Crystal & Symmetry & System & Theory & HSE06 conduction-band discontinuity E_c − E_c(Si) [eV] & VBO relative to Si (HSE06, positive for a VBM below that of Si) [eV] & HSE06 carrier barrier min(ΔE_c, ΔE_v) from Si [eV] \\
\hline
ilmenite-type magnesium metatitanate & - & (10-14) slab, against: Si & band alignment (HSE06, as a correction to r2SCAN+rVV10) & 1.24 & 2.95 & 1.24 \\
CdCl2 & R-3m & (0001) surface, against: Si & band alignment (HSE06, as a correction to r2SCAN+rVV10) & 0.44 & 3.36 & 0.44 \\